Computed values

| Formula | Case | Functional | Remark | Smallest-magnitude principal value of the ¹⁸¹Ta hyperfine coupling tensor [MHz] | ¹⁸¹Ta hyperfine matrix eigenvalue with the middle absolute value [MHz] | Largest-magnitude principal value of A(¹⁸¹Ta) [MHz] |
|---|---|---|---|---|---|---|
| monoclinic HfO2 | complex of a S dopant on an O site and a Ta dopant on a Hf site (S_{O}–Ta_{Hf}), charge -1, spin 1, on the O site with 3 Hf at a mean 2.08 Å, about C1 symmetry, nucleus: Ta with 6 O at 2.14 to 2.24 Å and 1 S at 2.33 Å, part of the defect and with the most spin | HSE06 | transition-metal guests' couplings missed their lab check; much of the isotropic part may be the PAW potential's error; the PAW potential made test molecules' isotropic parts too large; the orbital term is left out, and may be large; the isotropic part lacks core polarization; in a test radical the isotropic part was over 25% off the all-electron value | -336 | -397 | -399 |